stannite Ag2ZnSnS4(103) covered by cubic AuZn(110) by r2SCAN+rVV10 (remark: this method failed a lab check: work of separation) → interface separation energy 1.24 J/m2
SiC(110) (F-43m) covered by cubic LaS(100) by r2SCAN+rVV10 (remark: this method failed a lab check: work of separation) → interface separation energy 1.79 J/m2
Fm-3m CoSi2(110) on P42/mnm MgF2(110) by r2SCAN+rVV10 (remark: this method failed a lab check: work of separation) → interface separation energy 0.47 J/m2
cubic BeS(110) covered by delafossite PtCoO2(01-12) by r2SCAN+rVV10 (remark: this method failed a lab check: work of separation) → interface separation energy 0.74 J/m2
bcc Li(110) covered by B2 TbMg(110) by r2SCAN+rVV10 → interface separation energy 1.37 J/m2, shortest interatomic distance across the interface 2.81 angstrom, contact potential Vc 0.43 eV
monoclinic LaTaO4(100) covered by tetragonal ZnSiAs2(110) by r2SCAN+rVV10 → interface separation energy 1.01 J/m2, shortest interatomic distance across the interface 1.71 angstrom, interface dipole Δ 2.04 eV
I41/amd TbAsO4(100) on P-3m1 Hf2N2S(0001) by r2SCAN+rVV10 → interface separation energy 1.17 J/m2, shortest interatomic distance across the interface 2.12 angstrom, interface dipole Δ -0.43 eV
I-42d CuAlS2(101) on P-3m1 HfS2(0001) by r2SCAN+rVV10 → interface separation energy 0.23 J/m2, shortest interatomic distance across the interface 2.28 angstrom, interface dipole Δ 0.20 eV
B2 TiRe(110) covered by hexagonal MnBi(10-10) by r2SCAN+rVV10 → interface separation energy 3.06 J/m2, shortest interatomic distance across the interface 2.58 angstrom, contact potential Vc -0.37 eV
cubic KHgF3(100) covered by tetragonal GeO2(100) by r2SCAN+rVV10 → interface separation energy 1.56 J/m2, shortest interatomic distance across the interface 1.81 angstrom, interface dipole Δ 2.63 eV
rhombohedral BiFeO3(11-20) covered by zinc-blende BeTe(110) by r2SCAN+rVV10 → interface separation energy 1.64 J/m2, shortest interatomic distance across the interface 1.52 angstrom, interface dipole Δ 0.45 eV
Pt(001) on a fluorite-structured BaF2(110) substrate by r2SCAN+rVV10 (remark: this method failed a lab check: a work of adhesion's change between two substrates) → work of interfacial separation per unit area 0.49 J/m2, adhesion energy Wad (capped at twice the metal's surface energy) 0.49 J/m2, angle of contact 143 degrees
AgMg(110) on a CrB-structured NbB(111) substrate by r2SCAN+rVV10 → work of interfacial separation per unit area 2.68 J/m2, adhesion energy Wad (capped at twice the metal's surface energy) 2.18 J/m2, angle of contact 0 degrees, metal–substrate distance 2.07 angstrom
P4/nmm LaOF(001) on P-4m2 HgCdTe2(001) [zincblende (100)] by r2SCAN+rVV10 → interface separation energy 0.36 J/m2, shortest interatomic distance across the interface 2.54 angstrom, interface dipole Δ 0.60 eV
Pd(111) on a zircon-structured ZrSiO4(100) substrate by r2SCAN+rVV10 (remark: this method failed a lab check: a work of adhesion's change between two substrates) → work of interfacial separation per unit area 1.01 J/m2, adhesion energy Wad (capped at twice the metal's surface energy) 1.01 J/m2, angle of contact 118 degrees
Pd(001) on a wolframite-structured InTaO4(010) substrate by r2SCAN+rVV10 (remark: this method failed a lab check: a work of adhesion's change between two substrates) → work of interfacial separation per unit area 1.43 J/m2, adhesion energy Wad (capped at twice the metal's surface energy) 1.43 J/m2, angle of contact 109 degrees
SiC(110) (F-43m) covered by rutile IrO2(100) by r2SCAN+rVV10 (remark: this method failed a lab check: work of separation) → interface separation energy 6.38 J/m2
rhombohedral AlF3(01-12) covered by tetragonal ZrO2(100) by r2SCAN+rVV10 → interface separation energy 0.55 J/m2, shortest interatomic distance across the interface 2.24 angstrom, interface dipole Δ 0.53 eV
cubic CaS(100) covered by tetragonal ZrSiS(001) by r2SCAN+rVV10 (remark: this method failed a lab check: work of separation) → interface separation energy 0.34 J/m2
P-4m2 InGaSb2(112) [zincblende (110)] on I-42d CuInTe2(110), fit 2 by r2SCAN+rVV10 → interface separation work (W_sep) 1.04 J/m2, shortest interatomic distance across the interface 2.53 angstrom, interface dipole Δ -0.09 eV
W(110) on a fluorite-structured CdF2(110) substrate by r2SCAN+rVV10 (remark: this method failed a lab check: a work of adhesion's change between two substrates) → work of interfacial separation per unit area 1.95 J/m2, adhesion energy Wad (capped at twice the metal's surface energy) 1.95 J/m2, angle of contact 120 degrees
tetragonal BaWO4(001) covered by fcc Au(100) by r2SCAN+rVV10 (remark: this method failed a lab check: work of separation) → interface separation energy 0.53 J/m2
rhombohedral MoS2(0001) covered by trigonal Hf2N2S(0001) by r2SCAN+rVV10 → interface separation energy 0.37 J/m2, shortest interatomic distance across the interface 3.06 angstrom, interface dipole Δ 0.09 eV
zinc-blende ZnTe(110) covered by chalcopyrite CuAlTe2(110) by r2SCAN+rVV10 → interface separation work (W_sep) 0.93 J/m2, shortest interatomic distance across the interface 2.55 angstrom, interface dipole Δ 0.15 eV